With AM05, we obtain for RbLi2ScSb2 (P-3m1) a hole mass (harmonic mean over directions) of 0.351 m_e.

With DFT (r2SCAN), we obtain for Nb4AuGaC2 (P-6m2) a formation energy of -0.58 eV/atom.